Computed values

| compound | space group | system | method | remark | result |
|---|---|---|---|---|---|
| 4H-silicon carbide | - | complex of Si-site Sc and interstitial O (Sc_Si–O_i), 4H polytype, charge +1, spin 1, on the quasi-cubic site of Si, about C1 symmetry, nucleus: Si with 1 O at 1.68 Å and 3 C at 1.84 to 1.86 Å, 2.63 Å from the atom with the most spin | HSE06 hybrid DFT | the ground state is unsure; the isotropic part lacks core polarization | ²⁹Si A-tensor principal component of least magnitude -13.7 MHz; ²⁹Si principal hyperfine coupling constant (intermediate in magnitude) -14.0 MHz; silicon-29 hyperfine interaction along the principal axis of strongest coupling -20.0 MHz |
| formation of H2SO4 and GeH2(OH)(OGeH3) from S(O)2(OH)(OOH) and GeH2(OH)(GeH3) in aqueous solution | - | pure water as a continuum only, non-dissociated solutes at 1 mol/L | PBE0-D3(BJ)/SMD//B3LYP-D4 | checked against only a few measurements | Gibbs free energy of reaction at 25 °C -376.2 kJ mol⁻¹ |
| titanium disilicide | Cmcm | C diffusing interstitially, along the [001] axis of most rapid transport, exposed to CH4 and H2 at 1 bar each, treated as a dilute solid solution with no compound precipitation | RPBE + harmonic transition-state theory on rescaled r2SCAN geometries and vibrations | not checked against measurements | log10 permeability in atoms/(m·s) at 100 °C -39.0; log10 permeability in atoms/(m·s) at 400 °C -9.2; log10 permeability in atoms/(m·s) at 800 °C 4.8 |
| alpha-alumina | - | complex of Al-site Y and a missing O atom (Y_Al–v_O), μ_tot(q = +2) = 0 μB, μ_tot(q = +1) = 1 μB, q = +1 in a metastable atomic configuration | DD-r2SCAN | - | mass-weighted atomic displacement between the relaxed +2 and +1 charge states 1.67 amu^½ Å; maximum displacement of any atom between the q = +2 and q = +1 geometries 0.20 Å |